Calculated properties

(2×1) Ge(100) with Cl on every dimer atom, one each, etch step (*Ge)2(*GeCl)GeCl + H(g) → (*Ge)(*GeCl)GeHCl + *Ge• (H• breaking the Ge-Ge back bond), A = 1.28 nm² per surface cell; rev-vdW-DF2//r2SCAN+rVV10 (remark: not checked against measurements; its electronic state is in doubt); reaction energy (from the separated reactants to the product): -1.20 eV
cubic Ir (space group Fm3̄m), freestanding 0.68-nm-thick (110)-oriented thin film, 5 atomic planes, ordered array of 9.5 H adatoms per nm² on the upper surface, at 300 K, current flow in the [11̄0] direction; r2SCAN meta-GGA (remark: not checked against measurements; magnetic here, unlike the bulk, perhaps spuriously; functionals differ widely on its moments); ballistic conductance per width (Fermi level shifted by -0.2 eV): 12.6 G₀/nm; ballistic conductance per width (Fermi level shifted by -0.1 eV): 13.1 G₀/nm; ballistic conductance per width (Fermi level shifted by +0.1 eV): 14.2 G₀/nm; ballistic conductance per width (Fermi level shifted by +0.2 eV): 14.4 G₀/nm
gas-phase dissociative electron attachment e⁻ + TaCl3(OiPr) → TaCl2(OiPr)⁻ + Cl; PBE0-D3(BJ)//ωB97X-D3(BJ) (remark: not checked against measurements); thermochemical threshold energy at 0 K: 3.66 eV
Hf2Si (space group I4/mcm), r2SCAN structure; LAK; mean Fermi velocity: 5.73 ×10⁵ m/s
RuO₂(ads) → RuO(ads) + O(ads) on Ru(0001) at a N precoverage of 5.9 nm⁻², lateral cell area: 1.02 nm²; harmonic transition-state theory on rev-vdW-DF2 (remark: this method missed its lab check on clean surfaces' barriers); log10 of the forward rate constant in s⁻¹ (200 °C): 8.2; log10 of the forward rate constant in s⁻¹ (300 °C): 9.0; log10 of the forward rate constant in s⁻¹ (400 °C): 9.5; log10 of the backward rate constant in s⁻¹ (300 °C, per site at unit coverages): 5.5
O-terminated TiN(111) (1 ML of O on the sites of the next N layer, with H on one third of the O atoms), Mo atom (bonded to O and 4 Cl) of intact adsorbed MoOCl4, at a coverage of 1.08/nm²; r2SCAN ΔSCF on r2SCAN+rVV10 geometries (remark: its lab check passed, but had no case like this; an idealized termination; its calibration, in a metal, may not carry over; a bond of the surface opens; about the mean of a spin-split line; less sure for a transition metal in a compound); core-level Mo 3d5/2 binding energy (from the Fermi level, calibrated to one measured line): 228.92 eV
Pd adatom on a free-standing 1T-ZrS₂ monolayer containing a single top-layer S vacancy; rev-vdW-DF2 on r2SCAN+rVV10 geometries (remark: not checked against measurements); barrier to pass through the sheet from where it lands (from above): 1.84 eV; barrier to pass through the sheet from where it lands (from below): 1.31 eV
monoclinic ZrO₂ (space group P2₁/c), Nb_Zr–Hᵢ complex, charge 0, C1 symmetry, local vibrational mode: the 2nd highest of 3; HSE06 at r2SCAN's lattice; harmonic wavenumber: 1217 cm-1
pair of neutral Y and Rh atoms in vacuum, lowest-energy state found, with respect to the isolated atoms; scalar-relativistic LDA (remark: not checked against measurements); interaction energy (0.7 Å apart): 853.9 eV; interaction energy (0.8 Å apart): 512.5 eV; interaction energy (0.9 Å apart): 302.9 eV; interaction energy (1 Å apart): 179.1 eV; interaction energy (1.1 Å apart): 106.1 eV; interaction energy (1.2 Å apart): 62.14 eV
gas-phase dissociative electron attachment e⁻ + GeMeCl → GeMe⁻ + Cl; B2GP-PLYP-D3(BJ)//ωB97X-D3(BJ) (remark: not checked against measurements); thermochemical threshold energy at 0 K: 3.39 eV
trigonal Ta₂N (space group P3̄1m), diffusion of interstitial F; RPBE on rescaled r2SCAN geometries (remark: not checked against measurements; reaching this path from the most stable site may cost more); migration barrier for diffusion in three dimensions (without zero-point energy): 1.11 eV; migration barrier for diffusion in three dimensions (with zero-point energy from r2SCAN): 1.09 eV
(110) RuAl with 1.0 Cl nm⁻² on its terrace, etch step *Al + *Cl → AlCl(g) (the Al is an adatom, and takes Cl from the terrace), A = 1.00 nm² per surface cell; RPBE//r2SCAN+rVV10 (remark: not checked against measurements; its electronic state is in doubt; r2SCAN+rVV10's magnetism here may be an artefact); reaction energy (to the separated products): 1.93 eV; reaction energy (to the adsorbed products, before desorption): -0.67 eV; desorption energy of the gaseous product: 2.60 eV
Al(N(CH₃)₂)2(Me-amd)* → Al(N(CH₃)₂)2* + Me-amd* on the Al/Ni-terminated NiAl(110) surface, Me-amd: N,N'-dimethylacetamidinate; harmonic transition-state theory on optB88-vdW//rev-vdW-DF2 (remark: the same calculation in rev-vdW-DF2 missed its lab check on barriers; the saddle is mainly another motion than the bond's breaking); log10 of the forward rate constant in s⁻¹ (200 °C): 7.8; log10 of the forward rate constant in s⁻¹ (300 °C): 8.9; log10 of the forward rate constant in s⁻¹ (400 °C): 9.7; log10 of the backward rate constant in s⁻¹ (300 °C, per site at unit coverages): 7.6; log10 of the reaction probability per collision from the gas (300 °C): 0.0
low-density amorphous structure of InGaZnO₄ at 5.24 grams per cubic centimetre, O atom (bonded to 2 Ga and 2 Zn; 3.38 Å from the defect) at interstitial H (charge -1; as a hydroxyl; nearest metals Ga at 2.5 Å, In at 2.8 Å, Zn at 3.1 Å, Ga at 3.2 Å and Zn at 5.4 Å); r2SCAN meta-GGA (remark: such values missed their lab check; a learned potential made the glass; it may ionize in a larger cell; metals trap two of the electrons, and in HSE06 such forms are almost never as stable as charge +1; includes a lasting rearrangement of the glass); quadrupole coupling C_Q of ¹⁷O: 3.84 MHz; field-gradient asymmetry η: 0.26
loss of AsH₃ from NbF₅(AsH₃) to give NbF₅ in the gas phase; PBE0-D3(BJ)//ωB97X-D3(BJ) (remark: not checked against measurements); bond dissociation energy at 0 K: 0.37 eV
anatase (TiO₂), Fe_Ti, charge +1, spin 3/2, about D2d symmetry, nucleus: O with 3 Ti at 1.93 to 1.97 Å, 4.24 Å from the atom with the most spin, mean of 8 alike; HSE06 hybrid DFT (remark: a lower, rearranged state exists); isotropic ¹⁷O hyperfine coupling a: -0.12 MHz; axial ¹⁷O hyperfine coupling b (A∥ = a + 2b): -0.22 MHz; quadrupole coupling eQVzz/h of ¹⁷O: -1.24 MHz; field-gradient asymmetry η: 0.59; net spin on the atom (in its Voronoi cell): 0.002 electrons; net p spin on the atom (in its PAW sphere): 0.001 electrons